DFT results

Compound, Space group, Theory, Electron effective mass [m_e]
GeC7, "Cm, No. 8", AM05, 0.41